r2SCAN predicts that a neutral Ge vacancy (site 1 of 7) in SnGe13 in Imm2 (28-atom cell, Ge-rich) has an E_f of 2.01 eV.

PET-OMat-S (machine-learned potential) gives a neutral cobalt-on-gadolinium antisite defect in gadolinium cobalt silicide GdCo2Si2 in I4/mmm (40-site supercell, all Δμ = 0 relative to the elemental phases) an E_f of 3.61 eV.

LDA predicts that a neutral potassium-on-lead antisite defect in potassium lead hafnium selenide K2PbHfSe4 in P2/m (32-site supercell, all Δμ = 0 relative to the elemental phases) (remark: doubtful: it includes the strain energy of another functional's geometry) has an E_f of -0.50 eV.

HSE06 predicts that a neutral aluminum-on-carbon antisite defect (next to 6 Nb) in titanium niobium aluminum carbide TiNb5Al2C4 in P-3m1 (48-site supercell, all Δμ = 0 relative to the elemental phases) (remark: doubtful: it includes the strain energy of another functional's geometry) has an E_f of 5.61 eV.

PET-OMat-S (machine-learned potential) predicts that a neutral Y-on-Mn antisite in YMn2Ge2 in I4/mmm (25-atom cell, from the pure elements) has an E_f of 1.56 eV.

SevenNet-l3i5 (machine-learned potential) gives the neutral oxygen vacancy (3-fold site) in scandium bismuth ruthenium oxide ScBiRu2O6 in R3 (30-site supercell, all Δμ = 0 relative to the elemental phases) an E_f of 3.85 eV.

MS-PBEl predicts that a neutral As-on-P antisite (next to 4 In) in In5GaP2As4 in P3m1 (36-atom cell, from the pure elements) (remark: doubtful: it includes the strain energy of another functional's geometry) has an E_f of 0.00 eV.

mBEEF gives a neutral nickel-on-chromium antisite defect in chromium nickel phosphide CrNiP in P-62m (27-site supercell, all Δμ = 0 relative to the elemental phases) (remark: doubtful: it includes the strain energy of another functional's geometry) an E_f of 0.17 eV.

SevenNet-l3i5 (machine-learned potential) gives a neutral fluorine self-interstitial in NaK3P2O6F2 in P-3m1 (42-site supercell, all Δμ = 0 relative to the elemental phases) an E_f of -1.09 eV.

PET-OMat-S (machine-learned potential) gives the neutral silver vacancy (site 1 of 3) in barium silver bismuth arsenide Ba2Ag4BiAs3 in P-4m2 (30-site supercell, all Δμ = 0 relative to the elemental phases) an E_f of 0.54 eV.

HSE06 gives neutral helium at an interstitial site in magnesium zinc sulfide MgZnS2 in P-4m2 ((001) biaxial strain ε = +1.5%, 32-atom cell, relative to the pure elements) (remark: doubtful: it includes the strain energy of another functional's geometry) an E_f of 0.70 eV.

HSE06 predicts that a neutral Ni-on-Mg antisite in MgNi3B in Pm-3m (35-atom cell, from the pure elements) (remark: doubtful: it includes the strain energy of another functional's geometry) has an E_f of 2.31 eV.